When BaLu2Te4 in Pnma is calculated with G0W0@r²SCAN, before the exciton, the calculated G0W0 band gap without excitonic effects is 1.80 eV.
We ran G0W0@r²SCAN, before the exciton on BiTaO4 in Pnna and found that its calculated G0W0 band gap without excitonic effects is 4.72 eV.